First-principles data

With LDA+U, we obtain for CoCs2Cl4F2 (I4/mmm, #139) (remark: doubtful: it includes the strain energy of another functional's geometry) a mixing energy relative to Cs2CoF6 and Cs2CoCl6 in the Fm-3m structure of 10.11 meV atom⁻¹.
Calculations on CoCs2Cl5F (I4mm, #107) with PBEsol yield a mixing energy relative to Cs2CoF6 and Cs2CoCl6 in the Fm-3m structure of 15.12 meV atom⁻¹, a VRH Poisson's ratio of 0.281, a polycrystalline longitudinal elastic wave velocity v_l of 2.350 km s⁻¹, a v_t (polycrystal) of 1.297 km s⁻¹ and a θ_D from elastic constants of 142.6 K.